Calculated properties

Task: estimate the PBEsol result for ScSeH in P-6m2.
Answer: B0 102 GPa

Task: estimate the PET-OMat-S (machine-learned potential) result for Ag₃TaS₂Te₂ in C2.
Answer: B0 42 GPa

Task: estimate the PBEsol result for ordered Sr₀.₂₅Ca₀.₇₅O₂ in P2.
Answer: B0 90 GPa

Task: estimate the PBEsol result for BaSr4O5 in C2/m.
Answer: B0 89 GPa

Task: estimate the PET-MAD-S 1.6+D3(BJ) (machine-learned potential) result for SnPtS₂Se₂ in C2/m.
Answer: B0 42 GPa

Task: estimate the PET-MAD-S 1.6 (machine-learned potential) result for Rb₂NbSeBr₅ in I4mm.
Answer: B0 14 GPa

Task: estimate the HSE06 result for SrAu₂GaSn in I-4m2.
Answer: B0 67 GPa

Task: estimate the PBEsol result for Sr₂AuAs in Fm-3m.
Answer: B0 48 GPa

Task: estimate the SevenNet-l3i5 (machine-learned potential) result for HfZr3N2 in Amm2.
Answer: B0 168 GPa

Q: What does MACE-MPA-0 (machine-learned potential) give for Ti₄TaV₃Mn₂ in Amm2?
A: The B0 is 138 GPa.

Task: estimate the PBEsol result for Ti₂PtPd₃ in Pmm2.
Answer: B0 198 GPa

Task: estimate the PBEsol result for WRu3 in Pmmn.
Answer: B0 340 GPa

Q: What does PET-MAD-S 1.6 (machine-learned potential) give for In₆SbAs₅ in Cm?
A: The B0 is 48 GPa.

Task: estimate the PBEsol result for Hf₂PtNi in Amm2.
Answer: B0 178 GPa

Task: estimate the rVV10 result for InSiTe₃ in C2/m.
Answer: B0 26 GPa

Q: What does PET-MAD-S 1.6 (machine-learned potential) give for Zr₃C₂P in P6₃/mmc?
A: The B0 is 174 GPa.

Q: What does PBEsol give for LaZrNi2Ge2 in P-3m1?
A: The B0 is 119 GPa.

Task: estimate the PET-MAD-S 1.6 (machine-learned potential) result for V₄Ta in R-3m.
Answer: B0 149 GPa

Q: What does PBEsol give for potassium arsenide in P6₃/mmc?
A: The B0 is 14 GPa.

Q: What does PBEsol give for YPtAg in Cmcm?
A: The B0 is 118 GPa.

Task: estimate the PBEsol result for CsLiZnO₂ in I-4m2.
Answer: B0 56 GPa

Q: What does CHGNet 0.3.0 (machine-learned potential) give for Na₂Fe₂OS₂ in I4/mmm?
A: The B0 is 50 GPa.

Task: estimate the PBEsol result for TaRhCo in P63/mmc.
Answer: B0 272 GPa

Q: What does MACE-MPA-0 (machine-learned potential) give for Na₂HgSiS₃Te in Cm?
A: The B0 is 15 GPa.

Q: What does HSE06 give for Ca2RuNiGe2 in P-4m2?
A: The B0 is 67 GPa.

Task: estimate the PBEsol result for Li₂HgSnSeTe₃ in Cm.
Answer: B0 29 GPa

Q: What does Stillinger-Weber (force field) give for ordered Cd₀.₂₅Hg₀.₃₇₅Zn₀.₃₇₅S in P3m1?
A: The B0 is 80 GPa.

Task: estimate the PBEsol result for SbInSe₂ in Cm (remark: doubtful: it relaxed to a cell whose proportions differ from the given one's by over 8%).
Answer: B0 35 GPa

Q: What does PET-OMat-S (machine-learned potential) give for ScInW₂O₈ in P-3m1?
A: The B0 is 32 GPa.

Q: What does SevenNet-0 (machine-learned potential) give for WAg₅ in R32?
A: The B0 is 108 GPa.

Task: estimate the PBEsol result for NbTiSi₂ in Amm2.
Answer: B0 177 GPa

Q: What does PBEsol give for ordered Hf₀.₅Ti₀.₅NiSi₄ in P2/m?
A: The B0 is 143 GPa.